Computed values

1. gaseous Ni(SiHCl2)(tmeda)Cl, tmeda: tetramethylethylenediamine: PW6B95-D3(BJ)//ωB97X-D3(BJ) spin-splitting energy E(S = 1) − E(S = 0) 13.6 kJ/mol
2. gaseous Mo(OC6H5)(N(CH3)2)3: PW6B95-D3(BJ)//ωB97X-D3(BJ) spin-splitting energy E(S = 1) − E(S = 0) 24.3 kJ/mol
3. gaseous Ru(OH)Cl3: ωB97M-V//ωB97X-D3(BJ) spin-splitting energy E(S = 1) − E(S = 0) 32.1 kJ/mol